crystal & symmetry & case & theory & remark & result \\
\hline
amorphous hydrogenated silicon-rich nitride (SiN:H) with 13 atomic percent hydrogen (simulation cell Si$_{52}$N$_{56}$H$_{16}$) & - & reaction Si-H + HF → Si-F + H2 of one molecule with one Si-H bond, one representative 1.47 Å bond, attacked Si coordinated by 1 H and 3 N, leaving H by 1 Si & r²SCAN+rVV10 & not checked against measurements; the glass is a bond-switching model & energy of the molecule beside the bond before it reacts (relative to the free gas and the empty glass) 0.15 eV \\
protonolysis reaction Zn(CH$_{3}$)$_{2}$(g) + HCOOH(g) → Zn(HCOO)(CH$_{3}$)(g) + CH$_{4}$(g) & - & - & ωB97X-D3(BJ) & - & activation entropy at 298 K and 1 bar (from separated reactants, singlet path) -157.2 J/(mol K); zero-point contribution to the activation enthalpy (from separated reactants, singlet path) -6.6 kJ/mol \\
low-density a-InGaZnO$_{4}$ (ρ = 5.24 g/cm³) & - & Ga atom (neighbours O at 1.80, 1.84, 1.86 and 1.88 Å; nearest metal Zn at 3.15 Å; 2.41 Å from the defect) at interstitial H (charge +1; as a hydroxyl; nearest metals Ga at 2.4 Å, In at 2.6 Å, Zn at 3.2 Å, Zn at 3.4 Å and Ga at 3.8 Å) & LAK on r²SCAN geometries & such values missed their lab check; a learned potential made the glass; the structure isn't a minimum in HSE06 & quadrupole coupling C_Q of ⁷¹Ga 15.4 MHz; field-gradient asymmetry η 0.62 \\
clean Ru(0001) & - & F atom (in F4W; bonded to W, and to Ru of the surface; one of 2 alike) of the adsorbed product of the step WF5* → WF4* + F* (earlier: WF6 dissociates at its bond to F), coverage = 0.99/nm2 & RPBE ΔSCF on r²SCAN+rVV10 geometries & its lab check passed, but had no case like this; the product may have lower forms & core-level F 1s binding energy (from the Fermi level, calibrated to one measured line) 684.59 eV \\
bare NiSi(010), in the setting Pnma, whose b is the shortest axis & - & surface Ni atom (bonded to 4 Si, and to C and Al of the adsorbate; 0.2 Å above the adsorbate-free surface's top heavy atom) beside reacted AlEt3 (split into C4H10Al (on Ni) and C2H5 (on Si)), coverage 0.89 per nm² & r²SCAN ΔSCF on r²SCAN+rVV10 geometries & its lab check passed, but had no case like this; the thin slab distorts; the surface is metastable, as it has a lower form; other products may be lower & core-level Ni 2p3/2 binding-energy shift (relative to the substrate's own line) -0.52 eV; initial-state part of the Ni 2p3/2 shift (relative to the substrate's own line) -0.50 eV; final-state (screening) part of the Ni 2p3/2 shift (relative to the substrate's own line) -0.02 eV \\
[Sn(C$_{2}$H$_{4}$NO$_{2}$)(H$_{2}$O)$_{2}$]+ (solvent: water) & - & distorted seesaw, singlet, ligand bound by 1 amine N and 1 carboxyl O; ligand, in any protonation state: glycinate & ωB97M-V/SMD//B3LYP-D4 with no outer waters & - & intrinsic atomic orbital charge on Sn 1.18 e; intrinsic atomic orbital charge on the glycinate ligand -0.47 e; mean intrinsic atomic orbital charge per water ligand 0.14 e; intrinsic atomic orbital charge on the most positive H 0.442 e \\
Rh & Fm-3m & free-standing 3.04 nm thick (100) film, 16 atomic layers, 300 K, current along [001] & RPBE on rescaled r²SCAN geometries & not checked against measurements & ballistic conductance per width (Fermi level shifted by -0.2 eV) 71.6 G₀/nm; ballistic conductance per width (Fermi level shifted by -0.1 eV) 72.4 G₀/nm; ballistic conductance per width (Fermi level shifted by +0.1 eV) 72.9 G₀/nm; ballistic conductance per width (Fermi level shifted by +0.2 eV) 74.2 G₀/nm \\
N adatom on OH/H-terminated Si(100)-(2×1) (one of each per dimer, all OH on the same side of the row) & - & adsorbate loading of 0.85 per nm² & rev-vdW-DF2//r²SCAN+rVV10 & not checked against measurements; the gap nearly closes, so it's sensitive to the cell and method; a bond of the surface opens & adsorption energy (negative if bound) -5.23 eV; adsorption energy (against half a free N2 molecule) -0.07 eV \\
interstitial-type H defect near the interface of a monoclinic HfO$_{2}$(001) layer on non-crystalline SiO$_{2}$ & - & m-HfO$_{2}$ side, d = 2.3 Å from interface 2, q = +1: bonded to 1 O, q = -1: bonded to 2 Hf & TASK & one site in one model; its depth differs with its charge; the same calculation in HSE06 missed its lab check & transition level above valence band of monoclinic HfO2 (+1/-1) 3.79 eV \\
amorphous SiO$_{2}$ with 4.1 Si-CH$_{3}$ groups/nm² & - & reaction aniline → NHPh* + H* (by N-H scission, opening one of the surface's Si-O bonds), surface cell area 1.45 nm², p = 10 Pa & transition-state theory on optB88-vdW//r²SCAN+rVV10 & r2SCAN+rVV10 missed its lab check on sticking probabilities; may include the release of crowding strain; one patch of a glass that a learned potential made; the saddle covers only part of the step; the slab may have a lower form & Arrhenius activation energy of the reaction from the adsorbed state (250 °C) 1.28 eV; log10 of the rate constant of the reaction from the adsorbed state in s⁻¹ (250 °C) -0.8; log10 of the reverse rate constant in s⁻¹ (250 °C) 5.9; log10 of the forward rate per site in s⁻¹, ignoring the reverse reaction (250 °C) -4.4 \\
a-SiCN:H with 21 at.% H (modeled as Si$_{46}$N$_{32}$C$_{26}$H$_{28}$) & - & reaction Si-C + H2O → Si-OH + H-C of one molecule with one Si-C bond, local environment of one typical 2.08 Å bond: 1 H, 1 N and 2 C around the attacked Si, 1 H and 3 Si around the departing C, with angles of 93°, 120° and 138° to the bond at the latter & rev-vdW-DF2 on r²SCAN+rVV10 geometries & not checked against measurements; the glass is a bond-switching model; this glass's gap and easiest reactions may be those of defects & energy of the molecule beside the bond before it reacts (relative to the free gas and the empty glass) 0.34 eV \\
a-In–Ga–Zn–O with cation ratio In:Ga:Zn = 2:1:3 & - & O atom (bonded to 2 In, 1 Ga and 1 Zn; 3.83 Å from the defect) at an O vacancy holding one H (charge +1; as H on metal; the missing O was bonded to 1 In and 2 Zn; nearest metals Zn at 2.0 Å, Zn at 2.2 Å, In at 2.5 Å, Zn at 3.0 Å and In at 3.1 Å) & DFT (r2SCAN) & such values missed their lab check; a learned potential made the glass; the sign means little, as η is near 1 & quadrupole coupling C_Q of ¹⁷O 3.14 MHz; field-gradient asymmetry η 0.94 \\
CaPdCd2 & Pnma & r2SCAN structure, axes c < a < b & LAK & - & ballistic conductance per area (across the (001) plane) 0.419 ×10¹⁵ S/m²; ballistic conductance per area (across the (100) plane) 0.462 ×10¹⁵ S/m²; ballistic conductance per area (across the (010) plane) 0.510 ×10¹⁵ S/m²; ballistic conductance per area (across the (110) plane) 0.497 ×10¹⁵ S/m²; ballistic conductance per area (across the (101) plane) 0.437 ×10¹⁵ S/m²; ballistic conductance per area (across the (011) plane) 0.439 ×10¹⁵ S/m² \\
Ag at the coincidence interface of Cu(111) with Ti-terminated TiN(111) & - & substituting on the most compressed Cu site, one solute atom per 0.66 nm², matched at 4:3 surface cells, rotated by 30°, TiN strained by -2.4% and -2.4% & DFT (r2SCAN) & not checked against measurements; an idealized interface, with no sites tried inside the TiN & segregation energy from a substitutional site in bulk Cu (negative if bound) 0.00 eV \\
ZrO$_{2}$, polar orthorhombic phase (Pca21) & - & (001) film, biaxial in-plane strain of -1% & r²SCAN+rVV10 & - & mean Bader charge of Zr 2.69 e; mean Bader charge of O -1.34 e \\
one Pt atom on a free-standing 1H-MoTe$_{2}$ sheet with an O impurity on one Te site of the upper surface & - & - & RPBE on r²SCAN+rVV10 geometries & the same calculation in r2SCAN+rVV10 missed its lab check & binding energy (at its deepest site, against the free atom, positive if bound) 2.55 eV; energy relative to the free atom (at the transition state for passing through) -1.92 eV; energy relative to an adatom on the pristine sheet (at its deepest site) 0.08 eV; energy relative to an adatom on the pristine sheet (at the transition state for passing through) 0.72 eV \\
the gas-phase reaction Sc(MeCp)3 → Sc(cyclo[C(CH2)CHCHCHCH])(MeCp) + MeCpH & - & MeCpH: 1-methylcyclopentadiene & optB88-vdW//PBE0-D3(BJ) & the same calculation in ωB97M-V missed its lab check on main-group barriers; the saddle lies below the separated products; a bond opens before this saddle, over an unknown barrier & activation enthalpy at 298 K (one step) 141.6 kJ/mol \\
4H-silicon carbide & - & S incorporated on the C sublattice (S$_{C}$), 4H structure, h site of the C sublattice, 1 × 10^20 charge-neutral defects per cm³ & HSE06 (partly with r²SCAN force constants) + T-matrix and Boltzmann transport & the same calculation in r2SCAN missed its lab check; from a small supercell, whose images affect the defect strongly & mean phonon-defect scattering rate from the force-constant change alone (2 THz) 0.11 ns⁻¹; mean phonon-defect scattering rate from the force-constant change alone (3 THz) 0.64 ns⁻¹; mean phonon-defect scattering rate from the force-constant change alone (4 THz) 2.4 ns⁻¹; mean phonon-defect scattering rate from the force-constant change alone (6 THz) 20 ns⁻¹; mean phonon-defect scattering rate from the force-constant change alone (8 THz) 100 ns⁻¹; mean phonon-defect scattering rate from the force-constant change alone (12 THz) 94 ns⁻¹ \\
Ca-doped monoclinic ZrO$_{2}$ (P21/c) with Ca on 6.25% of cation sites and charge-compensating vacancies on 3.12% of O sites & - & stress-free, Zr$_{30}$Ca$_{2}$O$_{62}$ SQS supercell, one configuration & HSE06 on r²SCAN+rVV10 geometries & not checked against measurements; the polar phase is strongly distorted & energy relative to the polar Pca21 phase -47.4 meV per formula unit \\
beta-Ga2O3 & C2/m & averaged over directions & r²SCAN + Boltzmann transport (3- and 4-phonon scattering) & not checked against measurements & lattice thermal conductivity at 300 K (isotopically pure) 18.9 W/(m K) \\
additional Ir atom in F-doped silica glass (SiOF) with 7% F & - & ensemble mean over amorphous models, lowest-energy site in each & PBEsol on r²SCAN geometries & not checked against measurements; the glass is a bond-switching model; inside a band & transition level above valence band (+3/+2) -0.84 eV \\
H atom transfer from adsorbed N(CH$_{3}$)$_{3}$ to the Al-terminated RuAl(100) surface, leaving CH$_{3}$N(CH$_{2}$)CH$_{3}$* & - & - & RPBE//rev-vdW-DF2 & - & activation barrier from the adsorbed reactant 1.52 eV; energy of the transition state relative to the gas-phase reactant 1.35 eV \\
Ni$_{2}$YSi$_{2}$ & I4/mmm, tetragonal & - & r²SCAN + Boltzmann transport & this method missed its lab check & phonon-limited resistivity at 295 K (along a) 20.9 μΩ cm; phonon-limited resistivity at 295 K (along c) 11.7 μΩ cm; phonon-limited resistivity at 295 K (averaged over directions) 16.6 μΩ cm \\
CH$_{3}$CH on Al/Co-terminated CoAl(110) & - & - & rev-vdW-DF2 & this method missed its lab check & formation energy (against CH4(g) and H2(g)) 1.23 eV \\